methylated amorphous SiO2 (a model of SiOCH), with 2.8 Si-CH3 and 1.4 OH per nm², reaction BuCHCH2 → C6H12(CH3)* (in which the surface's Si-C bond parts, with what it took from the surface in brackets; BuCHCH2 = 1-hexene), 1.45 nm² cell, gas at 10 Pa / transition-state theory on r2SCAN+rVV10 (remark: this method missed its lab check on sticking probabilities; one patch of a glass that a learned potential made; the slab may have a lower form; with estimated vibrations) / log10 of the net rate per site in s⁻¹, ignoring competing reactions (150 °C) -36.6 / log10 of the net rate per site in s⁻¹, ignoring competing reactions (250 °C) -29.9 / log10 of the net rate per site in s⁻¹, ignoring competing reactions (350 °C) -25.3 / log10 of the net rate per site in s⁻¹, ignoring competing reactions (450 °C) -21.9